compound  space group  functional  mh* (harmonic average over directions) [m₀]
KTl₂InF₄  Pm, No. 6  PBEsol+D3  1.676